amorphous oxide of In and Ga in the atomic ratio 1:2, H atom (neighbours Ga at 1.64 Å (which has 4 O), In at 1.96 Å (4 O); nearest O at 2.54 and 2.55 Å) at an O vacancy holding one H (charge +1; as H on metal; the missing O was bonded to 1 In and 2 Ga; nearest metals Ga at 1.9 Å, In at 2.2 Å, Ga at 2.3 Å, Ga at 3.1 Å and Ga at 3.7 Å) | LAK on r2SCAN geometries (remark: such values missed their lab check, which had only other elements; a learned potential made the glass) | ²H quadrupole coupling constant C_Q: 0.095 MHz | EFG asymmetry parameter η: 0.02
amorphous In-Ga oxide (In:Ga = 1:5), H atom (neighbours Ga at 1.53 Å (which has 3 O), In at 2.19 Å (5 O); nearest O at 2.43 and 2.66 Å) at interstitial H (charge -1; as H on metal; nearest metals Ga at 1.5 Å, In at 2.2 Å, Ga at 2.7 Å, Ga at 3.1 Å and Ga at 3.2 Å) | LAK on r2SCAN geometries (remark: such values missed their lab check, which had only other elements; a learned potential made the glass; usually not the lowest form at this charge) | ²H quadrupole coupling constant C_Q: 0.097 MHz | EFG asymmetry parameter η: 0.18
a-In–Ga–Zn–O with cation ratio In:Ga:Zn = 2:3:1, H atom (neighbours Zn at 1.69 Å (which has 4 O), In at 1.91 Å (4 O); nearest O at 2.51 and 2.69 Å) at an O vacancy holding one H (charge -1; as H on metal; the missing O was bonded to 1 In, 1 Ga and 1 Zn; nearest metals In at 1.8 Å, Zn at 2.1 Å, Ga at 2.3 Å, In at 3.2 Å and In at 3.3 Å) | DFT (r2SCAN) (remark: such values missed their lab check, which had only other elements; a learned potential made the glass; it may ionize in a larger cell; metals trap two of the electrons, and in HSE06 such forms are almost never as stable as charge +1; includes a lasting rearrangement of the glass) | ²H quadrupole coupling constant C_Q: 0.059 MHz | EFG asymmetry parameter η: 0.27
amorphous Ga$_{2}$O$_{3}$, H atom (neighbours Ga at 1.57 Å (which has 4 O); nearest O at 2.38 and 2.43 Å) at an O vacancy with one H 2.1 Å away (charge -1; as H on metal; the missing O was bonded to 3 Ga; the metals nearest to the vacant site are Ga at 1.4 Å, Ga at 1.6 Å, Ga at 2.2 Å, Ga at 3.2 Å and Ga at 3.6 Å) | LAK on r2SCAN geometries (remark: such values missed their lab check, which had only other elements; a learned potential made the glass; metals trap two of the electrons) | ²H quadrupole coupling constant C_Q: 0.082 MHz | EFG asymmetry parameter η: 0.05
amorphous oxide of In and Zn in the atomic ratio 1:1, H atom (of a hydroxyl; nearest O at 1.002 and 1.71 Å; its O has Zn at 1.90 Å (which has 4 O), Zn at 2.03 Å (4 O), In at 2.35 Å (5 O)) at interstitial H (charge +1; as a hydroxyl; nearest metals Zn at 2.5 Å, Zn at 2.5 Å, In at 2.7 Å, In at 3.0 Å and In at 3.0 Å) | HSE06 on r2SCAN geometries (remark: such values missed their lab check, which had only other elements; a learned potential made the glass) | ²H quadrupole coupling constant C_Q: 0.188 MHz | EFG asymmetry parameter η: 0.01
amorphous In-Ga-Zn oxide (In:Ga:Zn = 10:1:1), H atom (of a hydroxyl; nearest O at 1.043 and 1.42 Å; its O has In at 2.01 Å (which has 5 O), In at 2.16 Å (6 O), In at 2.49 Å (5 O)) at interstitial H (charge +1; as a hydroxyl; nearest metals In at 2.5 Å, In at 2.6 Å, In at 2.6 Å, In at 2.7 Å and In at 3.2 Å) | LAK on r2SCAN geometries (remark: such values missed their lab check, which had only other elements; a learned potential made the glass) | ²H quadrupole coupling constant C_Q: 0.107 MHz | EFG asymmetry parameter η: 0.10
amorphous oxide of In and Zn in the atomic ratio 2:1, H atom (of a hydroxyl; nearest O at 0.979 and 2.22 Å; its O has Zn at 1.96 Å (which has 4 O), Zn at 2.06 Å (4 O), In at 2.24 Å (5 O)) at interstitial H (charge -1; as a hydroxyl; nearest metals Zn at 2.2 Å, In at 2.3 Å, In at 2.4 Å, In at 2.6 Å and Zn at 2.7 Å) | HSE06 on r2SCAN geometries (remark: such values missed their lab check, which had only other elements; a learned potential made the glass; it may ionize in a larger cell; metals trap two of the electrons, and in HSE06 such forms are almost never as stable as charge +1; includes a lasting rearrangement of the glass) | ²H quadrupole coupling constant C_Q: 0.257 MHz | EFG asymmetry parameter η: 0.08
amorphous oxide of Ga and Zn in the atomic ratio 1:2, H atom (neighbours Ga at 1.54 Å (which has 3 O); nearest O at 2.77 and 2.82 Å) at an O vacancy holding one H (charge -1; as H on metal; the missing O was bonded to 3 Ga; nearest metals Ga at 1.5 Å, Ga at 1.9 Å, Ga at 2.0 Å, Zn at 2.5 Å and Zn at 3.4 Å) | HSE06 on r2SCAN geometries (remark: such values missed their lab check, which had only other elements; a learned potential made the glass; it may ionize in a larger cell; metals trap two of the electrons, and in HSE06 such forms are almost never as stable as charge +1) | ²H quadrupole coupling constant C_Q: 0.079 MHz | EFG asymmetry parameter η: 0.01
a-In–Ga–Zn–O with cation ratio In:Ga:Zn = 1:4:1, H atom (neighbours In at 1.75 Å (which has 5 O); nearest O at 2.40 and 2.48 Å) at interstitial H (charge -1; as H on metal; nearest metals In at 1.7 Å, Ga at 2.6 Å, In at 2.7 Å, Ga at 2.8 Å and Zn at 2.8 Å) | HSE06 on r2SCAN geometries (remark: such values missed their lab check, which had only other elements; a learned potential made the glass; usually not the lowest form at this charge) | ²H quadrupole coupling constant C_Q: 0.058 MHz | EFG asymmetry parameter η: 0.10
amorphous oxide of In and Ga in the atomic ratio 1:1, H atom (neighbours In at 1.82 Å (which has 4 O), In at 2.10 Å (4 O); nearest O at 2.61 and 2.71 Å) at an O vacancy holding one H (charge +1; as H on metal; the missing O was bonded to 3 In and 1 Ga; nearest metals In at 2.0 Å, In at 2.1 Å, Ga at 2.4 Å, In at 2.6 Å and In at 3.8 Å) | DFT (r2SCAN) (remark: such values missed their lab check, which had only other elements; a learned potential made the glass) | ²H quadrupole coupling constant C_Q: 0.051 MHz | EFG asymmetry parameter η: 0.35
amorphous oxide of In and Zn in the atomic ratio 1:3, H atom (neighbours Zn at 1.75 Å (which has 3 O), In at 1.87 Å (3 O); nearest O at 2.41 and 2.55 Å) at an O vacancy holding two H (charge 0; as two H on metals; the missing O was bonded to 3 In and 1 Zn; nearest metals In at 1.7 Å, Zn at 2.3 Å, In at 2.4 Å, In at 2.7 Å and In at 3.6 Å) | HSE06 on r2SCAN geometries (remark: such values missed their lab check, which had only other elements; a learned potential made the glass) | ²H quadrupole coupling constant C_Q: 0.061 MHz | EFG asymmetry parameter η: 0.30
amorphous InGaZnO$_{4}$, H atom (neighbours Zn at 1.62 Å (which has 3 O), In at 1.91 Å (4 O); nearest O at 2.45 and 2.58 Å) at an O vacancy with one H 4.0 Å away (charge -1; as H on metal; the missing O was bonded to 1 In, 1 Ga and 1 Zn; the metals nearest to the vacant site are Ga at 1.4 Å, In at 1.7 Å, Zn at 2.2 Å, Zn at 3.3 Å and In at 3.5 Å) | DFT (r2SCAN) (remark: such values missed their lab check, which had only other elements; a learned potential made the glass; metals trap two of the electrons, and in HSE06 such forms are almost never as stable as charge +1) | ²H quadrupole coupling constant C_Q: 0.093 MHz | EFG asymmetry parameter η: 0.02